Simulation summary

Formula, Symmetry, Case, Method, Calculated VBM–CBM gap [eV]
MoTiTe4, P4/mmm, +0.75% biaxial strain in the (001) plane, PBEsol, 0.00